First-principles data

[r²SCAN] ScNiF₅ (C2/c, monoclinic), neutral F vacancy (3-fold site), 28-atom cell (remark: not the ground state): mean outward shift of the defect site's first shell of neighbours = -0.174 Å, largest shift of a host atom = 0.292 Å
[PET-OMat-S (machine-learned potential)] UAsSb (P4/nmm, tetragonal), neutral U vacancy, 24-atom cell, from the pure elements: defect formation energy = 3.49 eV
[r²SCAN] Mg3BN3 (P4/mmm), O substituting for N (6-fold site), 1 in 24: lattice constant a = 3.100 Å, lattice constant c = 7.732 Å, mean distance from the doped site to its 6 nearest neighbours = 2.180 Å, change in volume per atom = -0.438 %
[GW (G0W0@r²SCAN)] K2MgSnTe4 (I-42m): computed band gap = 2.25 eV